Calculations on the reaction TaF2Cl3(g) + e⁻ → TaFCl3⁺(g) + F(g) + 2e⁻ with r2SCAN-D4//ωB97X-D3(BJ) (remark: not checked against measurements) yield a thermochemical threshold at 0 K of 12.84 eV.
With DFT-LDA, we obtain for Pca2₁ Hf0.5Zr0.5O2 with 6.25% Lu on cation sites, compensated by vacancies on 1.56% of O sites (fully relaxed, one Hf15Zr15Lu2O63 special quasirandom structure (SQS), single-domain, x_1 along the long axis and x_3 along P, with P referenced to fluorite) (remark: not checked against measurements) a piezoelectric stress constant e33 of -1.44 C m⁻², a piezoelectric stress constant e31 of -0.90 C m⁻², a piezoelectric stress constant e32 of -1.40 C m⁻², a piezoelectric stress constant e15 of -0.10 C m⁻² and a piezoelectric stress constant e24 of 0.73 C m⁻².
With ωB97M-V without VV10//ωB97X-D3(BJ), we obtain for gaseous ScCl2(NHMe) (name: dichloro(methylamido)scandium) a total dipole moment of 3.01 D.
With HSE06 on r2SCAN geometries, we obtain for an O atom (bonded to 3 In and 1 Zn; 3.07 Å from the defect) at an O vacancy holding two H (charge +2; as one H on metal and a hydroxyl; the missing O was bonded to 2 In and 2 Zn; nearest metals Zn at 1.7 Å, Zn at 1.9 Å, In at 2.9 Å, In at 3.4 Å and Ga at 3.5 Å) in amorphous InGaZnO4 (cooled at 270 K/ps) (remark: such values missed their lab check; a learned potential made the glass; includes a lasting rearrangement of the glass) a NQCC C_Q for ¹⁷O of -2.97 MHz.